Calculated properties

Cs2Li2GeO4 [P-1] (at 300 K) was studied in r²SCAN, where its cubic-to-harmonic force ratio in percent at classical thermal displacements equals 20, its percentage of the inverse lifetime of heat-carrying phonons due to four-phonon collisions equals 12 and its coherence contribution to lattice thermal conductivity in percent equals 23.
Within r²SCAN, AgRhGeS4 [Imma] (at 600 K) is found to have a cubic-to-harmonic force ratio in percent at classical thermal displacements of 21, a percentage of the inverse lifetime of heat-carrying phonons due to four-phonon collisions of 12 and a coherence contribution to lattice thermal conductivity in percent of 10.
BaSi(BO<sub>3</sub>)<sub>2</sub> [R-3, no. 148] (at 300 K) was studied in r²SCAN, where its cubic-to-harmonic force ratio in percent at classical thermal displacements equals 12, its percentage of the inverse lifetime of heat-carrying phonons due to four-phonon collisions equals 9 and its coherence contribution to lattice thermal conductivity in percent equals 4.
Within r2SCAN+rVV10, La2Se3 [P21/m] (at 600 K) is found to have a cubic-to-harmonic force ratio in percent at classical thermal displacements of 26, a percentage of the inverse lifetime of heat-carrying phonons due to four-phonon collisions of 10 and a coherence contribution to lattice thermal conductivity in percent of 15.
gallium monoxide [P4<sub>1</sub>2<sub>1</sub>2, no. 92] (at 600 K) was studied in r²SCAN, where its cubic-to-harmonic force ratio in percent at classical thermal displacements equals 22, its percentage of the inverse lifetime of heat-carrying phonons due to four-phonon collisions equals 22 and its coherence contribution to lattice thermal conductivity in percent equals 13.
pyrite-type ruthenium diselenide (at 300 K) was studied in r²SCAN, where its cubic-to-harmonic force ratio in percent at classical thermal displacements equals 11, its percentage of the inverse lifetime of heat-carrying phonons due to four-phonon collisions equals 5 and its coherence contribution to lattice thermal conductivity in percent equals 1.
Within r2SCAN+U, double perovskite barium manganese tungstate (at 600 K) is found to have a cubic-to-harmonic force ratio in percent at classical thermal displacements of 23, a percentage of the inverse lifetime of heat-carrying phonons due to four-phonon collisions of 21 and a coherence contribution to lattice thermal conductivity in percent of 20.
Within r²SCAN, calcite LuBO3 [R-3c] (at 600 K) is found to have a cubic-to-harmonic force ratio in percent at classical thermal displacements of 20, a percentage of the inverse lifetime of heat-carrying phonons due to four-phonon collisions of 10 and a coherence contribution to lattice thermal conductivity in percent of 8.
AgInGeTe<sub>4</sub> [I-4, no. 82] (at 300 K) was studied in r2SCAN+rVV10, where its cubic-to-harmonic force ratio in percent at classical thermal displacements equals 20, its percentage of the inverse lifetime of heat-carrying phonons due to four-phonon collisions equals 12 and its coherence contribution to lattice thermal conductivity in percent equals 2.
CaSnRuO<sub>6</sub> [P-31c, no. 163] (at 300 K) was studied in r²SCAN, where its cubic-to-harmonic force ratio in percent at classical thermal displacements equals 17, its percentage of the inverse lifetime of heat-carrying phonons due to four-phonon collisions equals 5 and its coherence contribution to lattice thermal conductivity in percent equals 8.
Within r2SCAN+rVV10, CsAuS [Cmcm, no. 63] (at 300 K) is found to have a cubic-to-harmonic force ratio in percent at classical thermal displacements of 24, a percentage of the inverse lifetime of heat-carrying phonons due to four-phonon collisions of 19 and a coherence contribution to lattice thermal conductivity in percent of 7.
Within r²SCAN, Ge3Si [P-4m2] (at 300 K) is found to have a cubic-to-harmonic force ratio in percent at classical thermal displacements of 14, a percentage of the inverse lifetime of heat-carrying phonons due to four-phonon collisions of 7 and a coherence contribution to lattice thermal conductivity in percent of 0.00.
alpha-dysprosium(III) sulfide (at 600 K) was studied in r²SCAN, where its cubic-to-harmonic force ratio in percent at classical thermal displacements equals 22, its percentage of the inverse lifetime of heat-carrying phonons due to four-phonon collisions equals 10 and its coherence contribution to lattice thermal conductivity in percent equals 15.
AgAsTeO<sub>6</sub> [P-31c, no. 163] (at 300 K) was studied in r²SCAN, where its cubic-to-harmonic force ratio in percent at classical thermal displacements equals 12, its percentage of the inverse lifetime of heat-carrying phonons due to four-phonon collisions equals 13 and its coherence contribution to lattice thermal conductivity in percent equals 5.
Within r2SCAN+U, SrNi<sub>2</sub>TeO<sub>6</sub> [R3, no. 146] (at 600 K) is found to have a cubic-to-harmonic force ratio in percent at classical thermal displacements of 21, a percentage of the inverse lifetime of heat-carrying phonons due to four-phonon collisions of 11 and a coherence contribution to lattice thermal conductivity in percent of 17.
NiB4O7 [Cmcm] (at 600 K) was studied in r2SCAN+U, where its cubic-to-harmonic force ratio in percent at classical thermal displacements equals 14, its percentage of the inverse lifetime of heat-carrying phonons due to four-phonon collisions equals 6 and its coherence contribution to lattice thermal conductivity in percent equals 8.
dysprosium manganite [Pnma, no. 62] (at 300 K) was studied in r2SCAN+U, where its cubic-to-harmonic force ratio in percent at classical thermal displacements equals 15, its percentage of the inverse lifetime of heat-carrying phonons due to four-phonon collisions equals 7 and its coherence contribution to lattice thermal conductivity in percent equals 8.
NaGe<sub>3</sub>P<sub>3</sub> [Pmc2<sub>1</sub>, no. 26] (at 600 K) was studied in r²SCAN, where its cubic-to-harmonic force ratio in percent at classical thermal displacements equals 23, its percentage of the inverse lifetime of heat-carrying phonons due to four-phonon collisions equals 23 and its coherence contribution to lattice thermal conductivity in percent equals 8.
Within r2SCAN+U, alpha-VO(TeO<sub>3</sub>) [P2<sub>1</sub>/c, no. 14] (at 600 K) is found to have a cubic-to-harmonic force ratio in percent at classical thermal displacements of 20, a percentage of the inverse lifetime of heat-carrying phonons due to four-phonon collisions of 7 and a coherence contribution to lattice thermal conductivity in percent of 14.
Within r2SCAN+rVV10, CaAgTaS<sub>4</sub> [Cmcm, no. 63] (at 300 K) is found to have a cubic-to-harmonic force ratio in percent at classical thermal displacements of 20, a percentage of the inverse lifetime of heat-carrying phonons due to four-phonon collisions of 22 and a coherence contribution to lattice thermal conductivity in percent of 26.
triclinic CaNiP2O7 [No. 2] (at 600 kelvin) was studied in r2SCAN+U, where its cubic-to-harmonic force ratio in percent at classical thermal displacements equals 18, its percentage of the inverse lifetime of heat-carrying phonons due to four-phonon collisions equals 23 and its coherence contribution to lattice thermal conductivity in percent equals 48.
Within r²SCAN, Ir5Sn7 [I4mm] (at 600 K) is found to have a cubic-to-harmonic force ratio in percent at classical thermal displacements of 24, a percentage of the inverse lifetime of heat-carrying phonons due to four-phonon collisions of 10 and a coherence contribution to lattice thermal conductivity in percent of 20.
Within r²SCAN, Ru<sub>2</sub>Si [Pnma, no. 62] (at 300 K) is found to have a cubic-to-harmonic force ratio in percent at classical thermal displacements of 15, a percentage of the inverse lifetime of heat-carrying phonons due to four-phonon collisions of 5 and a coherence contribution to lattice thermal conductivity in percent of 3.
MgCd<sub>2</sub>ZnSe<sub>4</sub> [I-4, no. 82] (at 300 K) was studied in r2SCAN+rVV10, where its cubic-to-harmonic force ratio in percent at classical thermal displacements equals 23, its percentage of the inverse lifetime of heat-carrying phonons due to four-phonon collisions equals 17 and its coherence contribution to lattice thermal conductivity in percent equals 2.